a-HfO2 (6.7 OH/nm²), H2O adsorbed on a full inhibitor layer of pivalic acid (bound by tBuCOOH + OH* → C5H9O2* + H2O; 3.3 per nm²), 1.19 nm² surface unit cell, gas-phase pressure of 10 Pa
functional: transition-state theory on optB88-vdW//r2SCAN+rVV10
remark: r2SCAN+rVV10 missed its lab check on layers' densities and losses; includes a rearrangement of the surface; one patch of a glass that a learned potential made
log10 of the equilibrium fractional coverage by the intact molecule at 250 °C, ignoring reactions: -4.5

bare (110) face of tungsten, HfCl4 adsorbed on a full inhibitor layer of butylsilane (bound by SiH3(nBu) → SiC4H11* + ½ H2; 4.7 per nm²), less one molecule per cell,, 1.48 nm² surface unit cell, gas-phase pressure of 10 Pa
functional: transition-state theory on optB88-vdW//r2SCAN+rVV10
remark: not checked against measurements; the reference layer relaxed to a lower form; with estimated vibrations
log10 of the equilibrium fractional coverage by the intact molecule at 250 °C, ignoring reactions: -5.2